DFT results

| Compound | Symmetry | System | Functional | Remark | E_surf [J m-2] |
|---|---|---|---|---|---|
| As2BaCuMg | I-4m2 | (100) slab, film thickness 4.2 Å | WC | doubtful: it includes the strain energy of another functional's geometry | 0.80 |
| Ag2Ga2SSe3 | C2 | (100) surface, 5.4 Å film | GGA-PBEsol | - | 0.72 |
| NbO6SnTa | Cm | (010) slab, film thickness 3.8 Å | MACE-MPA-0 (machine-learned potential) | - | 0.48 |
| La4ScY4 | I4/mmm | (101) slab, film thickness 9.1 Å | vdW-DF3-opt1 | doubtful: it includes the strain energy of another functional's geometry | 1.15 |